{"compound": "wurtzite-phase Al0.67Sc0.33N (0001) layer between two grounded Ti-terminated TiN (111) contacts", "system": "8 cation planes thick, ordered alloy with zigzag chains of the rarer cation, rock-salt TiN strained to fit the film, single domain, with 1/3 F added for each outermost cation at its top interface, polarized away from the top interface, at the interface that the polarization points away from", "method": "r²SCAN+rVV10", "remark": "not checked against measurements; the electrode is strained by up to 5.6%; an interface reacted; the film reconstructed here", "areal density of contacts from the film's Al to the electrode's Ti [per nm²]": 21.7, "shortest length of contacts from the film's Al to the electrode's Ti [Å]": 2.80, "mean length of contacts from the film's Al to the electrode's Ti [Å]": 2.98, "areal density of contacts from the film's Sc to the electrode's Ti [per nm²]": 10.9, "shortest length of contacts from the film's Sc to the electrode's Ti [Å]": 3.21, "mean length of contacts from the film's Sc to the electrode's Ti [Å]": 3.23}